DFT results

| Crystal | Symmetry | Case | Theory | Remark | Result |
|---|---|---|---|---|---|
| gas-phase dissociative ionization e⁻ + TiMeF3 → TiF3⁺ + CH3 + 2 e⁻ | - | - | PBE0-D3(BJ)//ωB97X-D3(BJ) | not checked against measurements | Eth (thermochemical, 0 K) 11.77 eV |
| diffusion of the Al vacancy along the (211) twin boundary in θ-CuAl2 | - | - | DFT-PBEsol | not checked against measurements | migration barrier along [01-1] 0.70 eV; in-plane migration barrier perpendicular to [01-1] 0.70 eV; minimum migration barrier over directions, relative to the bulk value 0.18 eV; migration barrier in the easiest direction minus the bulk's, plus the segregation energy -0.46 eV |
| single GeSe sheet adopting the SnS crystal structure | - | strained by -2% along armchair and clamped along zigzag, atoms relaxed from a polar structure | DFT (LDA) | not checked against measurements | valence band maximum with respect to the top-surface vacuum level -4.308 eV; conduction band edge with respect to the vacuum level above the slab -3.584 eV |
| intermediate 2 of the aqueous Si(OH)3-NHSiF3 + OH⁻ reaction (silicon nitride cluster model, Si–N cleavage) | - | 3 further explicit waters, etchant at 1 mol/L, associative path; at this point: adduct | ωB97M-V/SMD//B3LYP-D4 | - | Wiberg index of the scissile Si–N bond to the leaving group 0.35; IAO partial charge of the central Si 1.87 e; IAO atomic charge on the departing N atom -1.03 e |
| pristine surface of amorphous InGaZnO4 | - | surface Zn atom (bonded to 3 O, and to N of the adsorbate; 1.6 Å below the adsorbate-free surface's top heavy atom) beside intact adsorbed pyridine, surface coverage 0.86 nm⁻² | r2SCAN+rVV10 | one small patch, and a learned potential made the glass | shortest Zn-O bond distance 1.92 Å; Zn-O bond length (max) 2.06 Å; Zn–N bond length to the adsorbate 2.02 Å |
| rhombohedral antimony telluride | - | Ti interstitial defect | r2SCAN+rVV10 | the spin is unsure; a lower state may be missing | number of unpaired electrons per defect of charge +3 1; on-site magnetic moment of Ti in the +3 charge state, integrated over the PAW sphere 0.83 μB |
| the aqueous cleavage of the Ge-Si bond of GeH2(SiH3)-SiH3 (a cluster model of SiGe) by HF2⁻ | - | 3 further explicit waters, etchant at 1 mol/L, direct path with no adduct | r2SCAN-D4/SMD//B3LYP-D4 | this method missed its lab check | complexation free energy at 25 °C (reactant complex minus separated reactants) 27.5 kJ/mol; G(TS) − G(separated reactants) at 25 °C for forming Ge-F, breaking Ge-Si and transferring H 157.7 kJ/mol; relative Gibbs energy of the post-reaction complex (25 °C, separated reactants as zero) 31.9 kJ/mol |
| MoSi2 (molybdenum disilicide) | I4/mmm, #139 | N interstitial defect | r2SCAN + defect scattering theory | not checked against measurements; only the initial slope, as a whole at.% may add far less | orientationally averaged specific residual resistivity (dilute limit) 122 μΩ cm per at.%; dρ_0,a/dc (c → 0) 62.3 μΩ cm per at.%; c-axis residual resistivity per atomic percent in the dilute limit 242 μΩ cm per at.% |